Formula, Case, Theory, Remark, Absolute IR intensity A per cell (E-field perpendicular to the surface) [km/mol]
2×1-reconstructed (100) face of silicon with each row consisting of identically oriented NH2–Si–Si–H dimers, "band of the Si-H stretch of SiH bonded to three Si (4 modes per cell), simulation cell of 1.2 nm²", r2SCAN+rVV10, "not checked against measurements; this method's intensities are noisy on Si and Ge, and weak ones by twofold or more", 81